r2SCAN+rVV10 run on NiSc (Pm-3m) finished: net magnetic moment μ = 0.00 μB/atom
DFT (r2SCAN) run on Ni47Ge16P (I4/mmm) finished: bulk modulus B0 = 210 GPa
DFT (r2SCAN) run on (001) Al2W3Si4 surface (C2) finished: surface energy γ = 2.21 J/m^2
hybrid DFT (HSE06) run on CuC6O2NH4 (P21/c) finished: theoretical minimum direct band gap = 2.57 eV